First-principles data

* Nb5Pd4Si4 (I4/m): r2SCAN meta-GGA colour CIELAB (L*) 77, colour CIELAB (a*) 1, colour CIELAB (b*) 2, colour CIELAB (C*) 3
* Ti3Rh3Ge2Si (P-62m): r2SCAN meta-GGA shear modulus 80.5 GPa, Young's modulus 212 GPa, Poisson ratio 0.32, density 7.83 g/cm³, hydrostatic bulk modulus 195 GPa, universal anisotropy index 0.16
* ZrZn5 (Cmmm): r2SCAN meta-GGA mean Bader basin volume (Zr) 15.0 Å³, mean Bader basin volume (Zn) 15.8 Å³
* Ba2SnBi4 (I4/mmm): r2SCAN+rVV10 reflectance (450 nm) 58 %, reflectance (550 nm) 72 %, reflectance (633 nm) 74 %, reflectance (650 nm) 74 %
* K3LiMg2Cl8 (P-3m1): HSE06 hybrid DFT calculated least direct gap 6.31 eV, calculated band gap with spin-orbit coupling 6.31 eV
* C13H12Cl2O6Zn (P-1): r2SCAN+rVV10 shifted to the HSE06 gap refractive index at 589 nm (at 17° from b) 1.66, refractive index at 589 nm (at 33° from a) 1.81, refractive index at 589 nm (nearly perpendicular to the ab plane) 1.97
* RhSn4S8 (R-3m): r2SCAN meta-GGA states at the Fermi level per eV per atom of its element (Rh 4d) 1.00, states at the Fermi level per eV per atom of its element (Sn 5s) 0.080, states at the Fermi level per eV per atom of its element (Sn 5p) 0.14, states at the Fermi level per eV per atom of its element (S 3p) 0.12
* HfGeTe3 (Pnma): HSE06 hybrid DFT calculated least direct gap 0.55 eV, calculated band gap with spin-orbit coupling 0.35 eV, calculated least direct gap with spin-orbit coupling 0.35 eV
* CaPbBr4 (P2/m): r2SCAN shifted to the HSE06 gap+SOC refractive index at long wavelengths 2.03, electronic permittivity 4.12, refractive index at 589 nm 2.12, birefringence at long wavelengths 0.098, birefringence at 589 nm 0.114, Abbe number 15
* Ti3Mo (Fm-3m): r2SCAN meta-GGA formation energy -0.01 eV/atom
* Bi3Te2Se2 (C2/m): r2SCAN+rVV10 unscreened plasma energy of free electrons 3.94 eV, least unscreened plasma energy over polarisations 2.36 eV, lowest plasmon 6.35 eV, sunlight absorbed by an opaque piece 46 %, daylight through a 10 nm film 13 %, width of hyperbolic range 0.35 eV
* HfTiB3 (Cmcm): r2SCAN meta-GGA elastic constant (C11) 454 GPa, elastic constant (C12) 111 GPa, elastic constant (C13) 108 GPa, elastic constant (C22) 544 GPa, elastic constant (C23) 57.6 GPa, elastic constant (C33) 595 GPa
* CmCuZnP2 (P3m1): r2SCAN meta-GGA mean Bader charge (Cm) 1.58 e, mean Bader charge (Cu) 0.25 e, mean Bader charge (Zn) 0.65 e, mean Bader charge (P) -1.23 e
* PrCo3Ga2 (P6/mmm): r2SCAN meta-GGA elastic constant (C11) 186 GPa, elastic constant (C12) 98.3 GPa, elastic constant (C13) 84.1 GPa, elastic constant (C33) 166 GPa, elastic constant (C44) 49.4 GPa
* Ti4NbZn3 (Pmmm): r2SCAN meta-GGA mean Bader charge (Ti) 0.98 e, mean Bader charge (Nb) -0.72 e, mean Bader charge (Zn) -1.07 e
* Pb8Zr5Ti3O24 (Pm): r2SCAN meta-GGA calculated band gap with spin-orbit coupling 2.78 eV